First-principles data

formula; space group; case; functional; remark; result
beta-Si3N4; P63/m; interstitial H (H_i), in its lowest form at each charge; DD-r²SCAN; not checked against measurements; "relaxation volume ΔV_rel of the +1 charge state, Fermi energy at the valence band edge 2.0 Å^3; relaxation volume ΔV_rel of the +1 charge state, Fermi energy at the conduction band edge 4.2 Å^3; ∂E^f/∂ε_biax, (001) plane, tensile ε > 0, q = +1, EF = VBM -76 meV/%; rate of change of formation energy with axial tensile strain, stress applied along [100] only, charge +1, electron chemical potential at the valence band maximum -22 meV/%"
alpha-MoSi2; I4/mmm; Zr at the Mo position (ZrMo); r²SCAN; not checked against measurements; "defect relaxation volume 8.2 Å^3; rate of change of formation energy with (001) in-plane biaxial tensile strain -115 meV/%; slope of defect formation energy vs. axial tensile strain, uniaxial stress in the [100] direction -44 meV/%"
bixbyite In2O3; Ia-3; Mn at the In position (MnIn), in its lowest form at each charge; r²SCAN; not checked against measurements; Ω_rel at q = 0 -6.0 Å^3
Rh; Fm-3m; Mo-vacancy complex (MoRh–VRh), in the lowest form on its migration path; r²SCAN; the same calculation in PBEsol missed its lab check; defect relaxation volume -3.4 Å^3
m-HfO2; -; interstitial Ti (Ti_i), in its lowest form at each charge; r²SCAN; not checked against measurements; "relaxation volume ΔV_rel of the +3 charge state, Fermi energy at the valence band edge 7.8 Å^3; relaxation volume ΔV_rel of the +3 charge state, Fermi energy at the conduction band edge 10.4 Å^3"
Mo; Im-3m; vacancy of Mo, in the lowest form on its migration path; RPBE; the same calculation in PBEsol missed its lab check; defect relaxation volume -5.6 Å^3
Cu2Al3; P-3m1; interstitial N (N_i); r²SCAN; -; "relaxation volume V_rel calculated with a supercell of 180 lattice sites 7.9 Å^3; shortest defect–Al distance 1.88 Å; net atomic charge of the N defect atom from Bader analysis -2.47 e"
alpha-Ti; -; Re-vacancy complex (ReTi–VTi), in the lowest form on its migration path; PBEsol; "a rival form or path lies close; this method missed its lab check"; defect relaxation volume -11.4 Å^3
Ir; Fm-3m; Ir vacancy at the intrinsic stacking fault on (111); r²SCAN; -; defect relaxation volume away from the fault, in the bulk-like region -5.4 Å^3
wurtzite AlN; P63mc; Mg at the Al position complexed with a N vacancy (MgAl–VN), in its lowest form at each charge; DD-r²SCAN; not checked against measurements; "relaxation volume ΔV_rel of the +1 charge state, Fermi energy at the valence band edge 6.6 Å^3; relaxation volume ΔV_rel of the +1 charge state, Fermi energy at the conduction band edge 13.6 Å^3; ∂E^f/∂ε_biax, (001) plane, tensile ε > 0, q = +1, EF = VBM -66 meV/%; dE_f/dε for uniaxial stress ∥ [100] (ε > 0 in tension, q = +1, EF = E_VBM, min. over orientations) -29 meV/%; upper limit over orientations of the formation energy vs. tensile strain slope, uniaxial stress along [100], charge +1, Fermi energy at the valence band edge -21 meV/%"
baddeleyite (ZrO2); -; Se at the O position (SeO), in its lowest form at each charge; DD-r²SCAN; not checked against measurements; "relaxation volume ΔV_rel of the -1 charge state, Fermi energy at the valence band edge 7.9 Å^3; relaxation volume ΔV_rel of the -1 charge state, Fermi energy at the conduction band edge 7.6 Å^3"
4H-SiC; P63mc; O at the C position complexed with a C vacancy (OC–VC), in its lowest form at each charge; r²SCAN; not checked against measurements; "Ω_rel at q = 0 -1.3 Å^3; slope of the defect formation energy versus biaxial strain in the (001) plane (tensile positive) for charge state 0 229 meV/%; rate of change of the formation energy with uniaxial-stress tensile strain along [100], q = 0, lowest value over orientations -75 meV/%; strain derivative of the defect formation energy for uniaxial stress along [100] (tensile strain positive), charge state 0, maximum over defect orientations 175 meV/%"
RhAl; Pm-3m; Mg at the Al position (MgAl); r²SCAN; -; "relaxation volume V_rel calculated with a supercell of 216 lattice sites 1.8 Å^3; shortest defect–Rh distance 2.63 Å; net atomic charge of the Mg defect atom from Bader analysis 1.62 e"
HfSiO4; I41/amd; Al on Si's site, in its lowest form at each charge; r²SCAN; not checked against measurements; "relaxation volume ΔV_rel of the -1 charge state, Fermi energy at the valence band edge 5.1 Å^3; relaxation volume ΔV_rel of the -1 charge state, Fermi energy at the conduction band edge 1.2 Å^3; ∂E^f/∂ε_biax, (001) plane, tensile ε > 0, q = -1, EF = VBM -38 meV/%; rate of change of formation energy with axial tensile strain, stress applied along [100] only, charge -1, electron chemical potential at the valence band maximum -18 meV/%"
HfZrO4; Pc; C at the O position complexed with Si at the Hf position (CO–SiHf), an ordered alloy, in its lowest form at each charge; DD-r²SCAN; not checked against measurements; "relaxation volume ΔV_rel of the +2 charge state, Fermi energy at the valence band edge -2.4 Å^3; relaxation volume ΔV_rel of the +2 charge state, Fermi energy at the conduction band edge 2.0 Å^3; ∂E^f/∂ε_biax, (001) plane, tensile ε > 0, q = +2, EF = VBM 151 meV/%; rate of change of formation energy with axial tensile strain, stress applied along [100] only, charge +2, electron chemical potential at the valence band maximum -10 meV/%"
alpha-Al2O3; R-3c; interstitial Ag (Ag_i), in the lowest form on its migration path; HSE06; "a rival form or path lies close; not checked against measurements"; "relaxation volume ΔV_rel of the +1 charge state, Fermi energy at the valence band edge 22.5 Å^3; relaxation volume ΔV_rel of the +1 charge state, Fermi energy at the conduction band edge 30.7 Å^3"
c-Si; -; interstitial C complexed with interstitial H (C_i–H_i), in its lowest form at each charge; DD-r²SCAN; -; "relaxation volume ΔV_rel of the +1 charge state, Fermi energy at the valence band edge 11.1 Å^3; relaxation volume ΔV_rel of the +1 charge state, Fermi energy at the conduction band edge 8.4 Å^3; lowest (most negative or least positive) strain derivative of the formation energy among defect orientations, (001) biaxial tension, charge state +1, Fermi level at the valence band maximum -165 meV/%; maximum dE_f/dε over defect orientations for biaxial tensile strain in the (001) plane, q = +1, EF at the VBM 69 meV/%; dE_f/dε for uniaxial stress ∥ [110] (ε > 0 in tension, q = +1, EF = E_VBM, min. over orientations) -85 meV/%; upper limit over orientations of the formation energy vs. tensile strain slope, uniaxial stress along [110], charge +1, Fermi energy at the valence band edge 83 meV/%"
wurtzite BeO; -; interstitial P (P_i), in the lowest form on its migration path; PBEsol; "a rival form or path lies close; not checked against measurements"; "relaxation volume ΔV_rel of the -1 charge state, Fermi energy at the valence band edge 24.6 Å^3; relaxation volume ΔV_rel of the -1 charge state, Fermi energy at the conduction band edge 16.9 Å^3"
alpha-quartz SiO2; -; interstitial Cu (Cu_i), in its lowest form at each charge; HSE06; "energies and stresses disagree on it; not checked against measurements"; "relaxation volume ΔV_rel of the +2 charge state, Fermi energy at the valence band edge -0.7 Å^3; relaxation volume ΔV_rel of the +2 charge state, Fermi energy at the conduction band edge 32.9 Å^3"
hexagonal La2O3; P-3m1; Zr on La's site next to a vacancy of La, in the lowest form on its migration path; PBEsol; "a rival form or path lies close; not checked against measurements"; "relaxation volume ΔV_rel of the -2 charge state, Fermi energy at the valence band edge -1.6 Å^3; relaxation volume ΔV_rel of the -2 charge state, Fermi energy at the conduction band edge -2.3 Å^3"
fcc Al; -; interstitial O (O_i), in the lowest form on its migration path; RPBE; the same calculation in PBEsol missed its lab check; defect relaxation volume 9.2 Å^3
3C-GaP; -; Mn at the Ga position (MnGa), in its lowest form at each charge; r²SCAN; not checked against measurements; "Ω_rel at q = 0 1.1 Å^3; min. slope of formation energy vs. (001) biaxial tensile strain across orientational variants of the defect, charge 0 -73 meV/%; maximum dE_f/dε over defect orientations for biaxial tensile strain in the (001) plane, charge state 0 26 meV/%; rate of change of the formation energy with uniaxial-stress tensile strain along [110], q = 0, lowest value over orientations -36 meV/%; strain derivative of the defect formation energy for uniaxial stress along [110] (tensile strain positive), charge state 0, maximum over defect orientations 13 meV/%"
B2 RuAl; Pm-3m; Fe on Al's site; PBEsol; not checked against measurements; "defect relaxation volume -1.7 Å^3; local magnetic moment on the solute atom 2.4 μB; defect-induced change in total magnetic moment 2.8 μB; rate of change of formation energy with (001) in-plane biaxial tensile strain 24 meV/%; slope of defect formation energy vs. axial tensile strain, uniaxial stress in the [100] direction 8 meV/%"
bixbyite Sc2O3; -; Zr at the Sc position (ZrSc), in its lowest form at each charge; HSE06; not checked against measurements; "relaxation volume ΔV_rel of the -1 charge state, Fermi energy at the valence band edge 6.3 Å^3; relaxation volume ΔV_rel of the -1 charge state, Fermi energy at the conduction band edge 5.0 Å^3; lowest (most negative or least positive) strain derivative of the formation energy among defect orientations, (001) biaxial tension, charge state -1, Fermi level at the valence band maximum -85 meV/%; maximum dE_f/dε over defect orientations for biaxial tensile strain in the (001) plane, q = -1, EF at the VBM -74 meV/%; dE_f/dε for uniaxial stress ∥ [110] (ε > 0 in tension, q = -1, EF = E_VBM, min. over orientations) -58 meV/%; upper limit over orientations of the formation energy vs. tensile strain slope, uniaxial stress along [110], charge -1, Fermi energy at the valence band edge -7 meV/%"
C54 TiSi2; -; Ge at the Ti position complexed with a Ti vacancy (GeTi–VTi), in the lowest form on its migration path; PBEsol; "a rival form or path lies close; not checked against measurements"; defect relaxation volume 0.0 Å^3
bcc Ta; -; W on a lattice site (WTa); RPBE; the same calculation in PBEsol missed its lab check; "defect relaxation volume -2.7 Å^3; rate of change of formation energy with (110) in-plane biaxial tensile strain 31 meV/%; slope of defect formation energy vs. axial tensile strain, uniaxial stress in the [100] direction 8 meV/%"
ZrB2; P6/mmm; interstitial H (H_i), most stable site, H next to 1 B; r²SCAN; rough, from a coarse k-mesh; defect relaxation volume 2.3 Å^3
Ni3Si; Pm-3m; interstitial C (C_i), most stable site, C next to 6 Ni; r²SCAN; rough, from a coarse k-mesh; defect relaxation volume 9.8 Å^3
zinc-blende SiGe; F-43m; Ga at the Si position complexed with interstitial H (Ga_Si–H_i), an ordered alloy, in its lowest form at each charge; DD-r²SCAN; "the pair may not be bound; not checked against measurements"; "relaxation volume ΔV_rel of the -2 charge state, Fermi energy at the valence band edge 5.8 Å^3; relaxation volume ΔV_rel of the -2 charge state, Fermi energy at the conduction band edge 11.1 Å^3; lowest (most negative or least positive) strain derivative of the formation energy among defect orientations, (001) biaxial tension, charge state -2, Fermi level at the valence band maximum -45 meV/%; maximum dE_f/dε over defect orientations for biaxial tensile strain in the (001) plane, q = -2, EF at the VBM -38 meV/%; dE_f/dε for uniaxial stress ∥ [110] (ε > 0 in tension, q = -2, EF = E_VBM, min. over orientations) -26 meV/%; upper limit over orientations of the formation energy vs. tensile strain slope, uniaxial stress along [110], charge -2, Fermi energy at the valence band edge -11 meV/%"
beta-Ga2O3; C2/m; Al at the Ga position complexed with a Ga vacancy (AlGa–VGa), in the lowest form on its migration path; r²SCAN; "depends on the cell's size; a rival form or path lies close; not checked against measurements"; "relaxation volume ΔV_rel of the -3 charge state, Fermi energy at the valence band edge 1.2 Å^3; relaxation volume ΔV_rel of the -3 charge state, Fermi energy at the conduction band edge -20.4 Å^3"
sinoite (Si2N2O); -; Co at the Si position (CoSi), in its lowest form at each charge; DD-r²SCAN; not checked against measurements; Ω_rel at q = 0 6.0 Å^3
α-GaN; -; Ge at the Ga position complexed with a Ga vacancy (GeGa–VGa), in its lowest form at each charge; DD-r²SCAN; not checked against measurements; "relaxation volume ΔV_rel of the -2 charge state, Fermi energy at the valence band edge 2.0 Å^3; relaxation volume ΔV_rel of the -2 charge state, Fermi energy at the conduction band edge -10.1 Å^3; ∂E^f/∂ε_biax, (001) plane, tensile ε > 0, q = -2, EF = VBM 1 meV/%; dE_f/dε for uniaxial stress ∥ [100] (ε > 0 in tension, q = -2, EF = E_VBM, min. over orientations) -2 meV/%; upper limit over orientations of the formation energy vs. tensile strain slope, uniaxial stress along [100], charge -2, Fermi energy at the valence band edge 2 meV/%"